DFT results

[DFT-r2SCAN] Y3Al2InN6 (space group No. 156) (remark: doubtful: it includes the strain energy of another functional's geometry): energy of mixing ΔE_mix (reference states: YAlN2 and YInN2, both in space group P3m1) = 19.01 meV per atom